Pt5Co2Sn (I4/mmm)
functional: HSE06
density of states within about 0.2 eV of the Fermi level: 0.300 states/eV per atom
spin polarisation near the Fermi level: 23.89 %
largest spin moment on one atom: 2.414 μB

C8H6Se2 (P2_1/c), 1 GPa
functional: GLLB-SC
hole mass (harmonic mean over directions): 2.524 m_e

Ruddlesden-Popper Ba2SnO4 (I4/mmm)
functional: TASK
median energy of the optical transitions: 10.64 eV

Ga2TeS (R3m)
functional: PBEsol+D3
hole mass (harmonic mean over directions): 0.245 m_e

Y4Ag4Se3STe4 (Pm), applied [001]–[010] shear of +3.6%
functional: PBEsol
remark: doubtful
electron effective mass: 0.59 electron masses

CaMgZn2Se4 (Pm)
functional: r2SCAN
volume: 26.1 Å³ per atom

Cs3MoO3H3 (R3), -1% uniaxial strain along [1-100]
functional: r2SCAN
electron effective mass: 1.17 electron masses

Ba3Sr2PbO6 (C2), on the lattice of Ba3Sr2CaO6
functional: r2SCAN
electron effective mass: 0.66 electron masses

MgPt4Ga3 (R-3m), 8 GPa
functional: PBEsol
lattice constant a: 4.311 Å
lattice constant c: 21.34 Å
density: 14.71 g/cm³
mean distance to the nearest neighbour: 2.548 Å
mean distance from the Pt site to its first shell of neighbours: 2.743 Å

LiScInAl (Pmmm)
functional: PET-OMAD-S (machine-learned potential)
remark: doubtful: it relaxed to a cell whose proportions differ from the given one's by over 8%
volume: 19.0 Å³ per atom

HgGeSe (Pmn21), +3.6% biaxial strain in the (001) plane, other dimensions held
functional: PBEsol
mean distance to the nearest neighbour: 2.765 Å
longest distance from Ge to its first shell of neighbours: 3.088 Å

wolframite-type magnesium tungstate (P2/c), under biaxial strain of +0.5% in the (001) plane
functional: BLYP
remark: doubtful
hole mass (harmonic mean over directions): 3.785 m_e

BaNiGe3 (I4mm)
functional: r2SCAN
volume: 20.2 Å³ per atom

Ti4Si2CN (P-3m1)
functional: MACE-MPA-0 (machine-learned potential)
elastic constant C44: 131.9 GPa
Poisson's ratio (Hill average): 0.241
longitudinal speed of sound in a polycrystal: 8.471 km/s
transverse speed of sound in a polycrystal: 4.949 km/s
elastic Debye temperature: 701.0 K

Mn16GaGe (C2/m)
functional: PBEsol
volume: 10.7 Å³ per atom

L21 NbCo2Al, [001] axis strained uniaxially by -1%
functional: r2SCAN
volume: 13.1 Å³ per atom

BaCa2GaO4F (I4/mcm)
functional: HSE06
theoretical band gap: 5.90 eV

Y3Ru2Au (P4/mmm)
functional: HSE06
volume: 20.6 Å³ per atom

Nb3Ru (P4/mmm)
functional: AM05+SOC
density of states within about 0.2 eV of the Fermi level: 0.557 states/eV per atom

CoPtNi6Si8 (Pm)
functional: GFN1-xTB (tight binding)
remark: doubtful: it relaxed to a cell whose proportions differ from the given one's by over 8%
volume: 13.9 Å³ per atom

LaPtSn (F-43m)
functional: r2SCAN
formation energy: -1.01 eV per atom

CaTiO3 (calcium titanate) (P4mm)
functional: PBEsol
electron effective mass: 0.64 electron masses

CaSiCl6 (Fm-3m)
functional: GLLB-SC
electron effective mass: 0.54 electron masses

MgCN2 (magnesium cyanamide) (R-3m), [0001] axis strained uniaxially by -3%
functional: PET-OMat-S (machine-learned potential)
volume: 11.1 Å³ per atom